Crystal; System; Theory; Remark; Ta 4f7/2 binding energy shift relative to the substrate peak [eV]
bare cubic TaN(100), distorted; "surface Ta atom (bonded to 5 N, and to C of the adsorbate; 0.6 Å below the adsorbate-free surface's top heavy atom) beside reacted hexafluorobutadiene (split into C4F2 (on N and Ta) and 4 × F (on Ta)), coverage 0.65 per nm²"; RPBE ΔSCF on r2SCAN+rVV10 geometries; "its lab check passed, but had no case like this; the thin slab distorts; the surface is metastable, as it has a lower form; the slab is probably too thin, so it may be 0.4 eV off; other products may be lower"; -0.13